Calculated properties

At the HISS level, Hf<sub>2</sub>ZrCo (Cmc2<sub>1</sub>) (uniaxial [100] strain of -1.6%) shows a near-Fermi-level density of states (DOS, window half-width ≈ 0.2 eV) of 0.692 states/eV per atom, an elastic strain energy of 3.734 meV/atom and a uniaxial normal stress (compression negative) of -3.890 GPa.
At the PBEsol level, ScZr<sub>4</sub>In (Cmmm) (remark: without LO-TO splitting) shows a highest optical phonon frequency at Γ of 198 cm-1.
According to SG4, CoPtNi<sub>2</sub>Si<sub>4</sub> (Amm2) (ordered Amm2 structure with 60% unlike-atom pairs) has a mean atomic volume of 11.9 Å³ per atom.
At the HSE06 level, In<sub>4</sub>NPAs<sub>2</sub> (P3m1) (at 2 GPa) shows a near-Fermi-level density of states (DOS, window half-width ≈ 0.2 eV) of 0.048 states/eV per atom.
According to r2SCAN, HfTa<sub>3</sub>Si<sub>2</sub>C<sub>6</sub> (P3m1) has a near-Fermi-level density of states (DOS, window half-width ≈ 0.4 eV) of 0.230 states/eV per atom.
According to PBEsol, SrIr<sub>2</sub>In<sub>9</sub> (P6/mmm) ((11-20) in-plane biaxial strain of +1.2%) has a calculated E<sub>gap</sub> of 0.00 eV.
At the r2SCAN level, CdGa<sub>4</sub>Sb<sub>4</sub>Se (R3m) ((0001)-plane biaxial strain: +1.6%, cell clamped out of plane) shows an elastic strain energy of 5.436 meV/atom and an average of the two in-plane principal stresses (tension taken as positive) of 1.937 GPa.
According to MACE-MPA-0 (machine-learned potential), TaW<sub>8</sub> (I4/mmm) has a lowest optical-branch frequency at the BZ center (negative for an imaginary mode) of 120.0 cm-1.
According to r2SCAN+D3(BJ)-ATM, C14H12Br4 (P-1) (at 1.5 GPa) has a calculated E<sub>gap</sub> of 2.35 eV.
According to AM05, ordered HfTe<sub>0.5</sub>Se<sub>0.5</sub> (P-6m2) has a mean atomic volume of 20.4 Å³ per atom.
According to MACE-MPA-0 (machine-learned potential), Nb<sub>5</sub>Pt<sub>2</sub> (I4/mmm) has a C<sub>44</sub> of 44.33 GPa, a polycrystalline Poisson's ratio ν (Hill average) of 0.365, a longitudinal acoustic velocity (polycrystalline average) of 4.822 km/s, a speed of sound (shear waves, polycrystal) of 2.221 km/s and a Debye temperature from elastic wave velocities of 287.1 K.
According to HSE06, Li2SrGeSe4 (I-42m) (at 1 GPa) has a calculated direct gap E<sub>g</sub>,dir of 2.237 eV and a median optical transition energy E<sub>med</sub> of 6.657 eV.
At the PET-MAD-S 1.6+D3(BJ) (machine-learned potential) level, CdHgSeTe (Pmm2) shows an enthalpy of formation of -0.42 eV/atom.
At the LDA level, MgAg2SiTeSe3 (Cm) (remark: doubtful: it includes the strain energy of another functional's geometry) shows an enthalpy of formation of -0.36 eV/atom.
According to r2SCAN, MnFeSn (Pnma) (remark: doubtful) has a mean atomic volume of 16.1 Å³ per atom.
At the r2SCAN level, Sn<sub>2</sub>Si<sub>5</sub>C<sub>6</sub>Ge (R3m) shows a lattice parameter along the a axis of 3.298 angstrom, a c-axis lattice parameter of 58.58 angstrom, a density of 4.716 g/cm^3, a mean nearest-neighbour distance of 1.953 angstrom, a shortest C–neighbor distance in the first coordination shell of 1.827 angstrom and a d<sub>max</sub> from C to its first coordination shell of 2.211 angstrom.
According to r2SCAN, Ba<sub>2</sub>Lu<sub>2</sub>O<sub>5</sub> (Ima2) has a CBM effective mass of 0.52 m0.
According to r2SCAN, VMnCoPd (Pmmm) (remark: doubtful) has an enthalpy of formation of -0.24 eV/atom.
At the PBEsol level, NaTlAs (C2/m) shows a mean atomic volume of 25.6 Å³ per atom.
At the LDA level, Nb3MoSe2Te6 (P3m1) (-0.5% uniaxial strain along [1-100]) shows a near-Fermi-level density of states (DOS, window half-width ≈ 0.4 eV) of 0.677 states/eV per atom.
According to r2SCAN, K<sub>3</sub>CeP<sub>2</sub>S<sub>8</sub> (P2<sub>1</sub>/c) has a magnetic moment of 0.07 Bohr magnetons per atom.
According to SevenNet-0 (machine-learned potential), In5As2Sb3 (Immm) has a Voigt–Reuss–Hill shear modulus of 15.82 GPa, a VRH-averaged elastic modulus E of 43.19 GPa, a polycrystalline Poisson's ratio ν (Hill average) of 0.365, a longitudinal acoustic velocity (polycrystalline average) of 3.320 km/s, a speed of sound (shear waves, polycrystal) of 1.530 km/s and a Debye temperature from elastic wave velocities of 171.6 K.
At the WC level, CuAl6 (I4/mmm) shows a near-Fermi-level density of states (DOS, window half-width ≈ 0.2 eV) of 0.351 states/eV per atom.
At the r2SCAN level, CdPbAs<sub>2</sub> (Amm2) shows an enthalpy of formation of -0.03 eV/atom.